{"formula": "alpha-quartz silicon(IV) oxide", "sg": "P3₂21", "case": "Zr–Zr complex (ZrSi–ZrSi), charge -1, spin 1/2, about C1 symmetry, nucleus: Si with 4 O at 1.58 to 1.63 Å, 5.15 Å from the atom with the most spin", "xc": "PBEsol on HSE06 geometries", "remark": "a lower, rearranged state exists", "N↑ − N↓ in the atom's Voronoi cell [electrons]": 0.005}
{"formula": "single Pd adatom at an A step (with a square microfacet) of Ru(0001)", "xc": "transition-state theory on RPBE with PBEsol's prefactor", "remark": "the same calculation in r2SCAN+rVV10 missed its lab check on barriers", "rate constant k(25 °C) per path for hops along the step's lower edge [s⁻¹]": 37000, "rate constant k(100 °C) per path for hops along the step's lower edge [s⁻¹]": 1.5e+06, "rate constant k(250 °C) per path for hops along the step's lower edge [s⁻¹]": 1.1e+08, "rate constant k(400 °C) per path for hops along the step's lower edge [s⁻¹]": 1.1e+09}
{"formula": "N_O substitutional defect near the Al₂O₃/Al₀.₂₅Ga₀.₇₅N(0001) interface", "case": "2.8 Å into the amorphous Al2O3 from interface 1, the Ga face, (0001), of Al0.25Ga0.75N against Al2O3, at a site bonded to 4 Al", "xc": "HSE06 hybrid DFT", "remark": "one site in one model", "net spin moment of the cell at charge +3 [μ_B]": 0.00, "d(N–O), shortest bond of the N atom, q = +3 [Å]": 1.433, "q_IAO(N), charge state +3 [e]": -0.19}
{"formula": "Ge–O bond cleavage in Ge(GeH₃)₃–OH (germanium cluster model) by H₃PO₄ in aqueous solution", "case": "3 further explicit waters, etchant at 1 mol/L, associative path", "xc": "PBE0-D3(BJ)/SMD//B3LYP-D4", "remark": "this method missed its lab check; the change with temperature is unreliable; rough, as its top isn't a saddle", "log₁₀(k_TST/s⁻¹) per bond (80 °C, [etchant] = 1 M)": 3.9}
{"formula": "corundum (aluminum(III) oxide)", "case": "Mg–C complex (MgAl–CAl), charge +1, spin 1/2, about C1 symmetry, nucleus: O with 4 Al at 1.84 to 1.98 Å, 2.61 Å from the atom with the most spin", "xc": "PBEsol on HSE06 geometries", "¹⁷O Fermi contact term [MHz]": -0.15, "¹⁷O dipolar hyperfine coupling T (A∥ = a_iso + 2T) [MHz]": -4.33, "¹⁷O quadrupole coupling constant [MHz]": 1.99, "N↑ − N↓ in the atom's Voronoi cell [electrons]": 0.024}
{"formula": "B3 aluminium arsenide", "case": "Te–Be complex (TeAs–BeAl), charge 0, atom: Te with 1 Be at 2.54 Å and 3 Al at 2.67 Å, part of the defect", "xc": "HSE06 ΔSCF on r2SCAN geometries", "remark": "such values missed their lab check, which had only other elements; one k-point can split like atoms by about 0.3 eV", "Te 3d core-level binding energy shift relative to substitutional Te on the As site in charge state +1 [eV]": -0.50}
{"formula": "hydroxylated wurtzite ZnO(0001) (5.6 bridging OH nm⁻²)", "case": "reaction O-GaCl2* + H2O → O-GaCl(OH)* + HCl (co-reactant's ligand exchange; following O-H* + GaCl3 → O-GaCl2* + HCl; the grafted Ga is bonded to one O and one OH of the surface), 1.08 nm² cell", "xc": "r2SCAN+rVV10", "remark": "this method missed its lab check on barriers; the barrier may be largely the molecule's release from another site; the path ends above the lowest product, and the step's own rise may be far lower; the polar slab has an unscreened field; the products lie above the transition state; the reference surface relaxed to a lower form; the saddle covers only part of the step", "overall energy barrier including desorption (largest rise from any state to a later one) [eV]": 2.97}
{"formula": "amorphous In-Zn oxide (In:Zn = 5:1)", "case": "In atom (bonded to 6 O at 2.13 to 2.41 Å), defect-free, quenched sample 5", "xc": "r2SCAN with semicore states", "remark": "such values missed their lab check, which had only other elements; a learned potential made the glass", "¹¹⁵In NMR quadrupolar coupling parameter C_Q [MHz]": -185}